Simulation summary

Crystal	Symmetry	Method	Result
KCrO2	R3m, rhombohedral	GGA-PBE	density ρ 4.15 g/cm³; energy above the convex hull of competing phases 62 meV atom⁻¹; cohesive energy Ec 4.53 eV/atom
Cs2GeF6	Fm-3m, cubic	HSE	calculated lowest direct bandgap 8.71 eV